Calculated properties

formula  space group  method  K$_0$ [GPa]
In3Ga2N5  R3m  GGA-PBEsol  150
alpha-Nb$_2$C  Pnma, orthorhombic  r²SCAN  238
orthorhombic TiTa$_2$Mo  Immm, orthorhombic  GGA-PBEsol  192
orthorhombic Mg$_3$BeC$_4$N$_8$  I222, orthorhombic  PET-OMat-S (machine-learned potential)  78